Computed values

We ran DD-RSH-CAM with spin-orbit coupling on HfSiO4 in I4_1/amd and found that its computed difference between the lowest direct and fundamental band gaps (E_dir − Eg) in DD-RSH-CAM is 0.39 eV.